Simulation summary

With DFT-LDA, we obtain for the (100) surface of BiSO in I4/mmm (5.9 Å film) (remark: doubtful: it includes the strain energy of another functional's geometry) a surface energy σ of 0.85 J/m^2.